Simulation summary

compound, system, theory, remark, stable charge with the Fermi level at the VBM of monolayer WS2 [e], stable charge with the Fermi level at the CBM of monolayer WS2 [e]
an S vacancy near the interface of amorphous HfO2 on monolayer WS2, "1.5 Å into the monolayer WS2 from interface 2, at a site bonded to 3 W", HSE06+D3(BJ), one site in one model; shallow levels aren't counted, 0.00, -1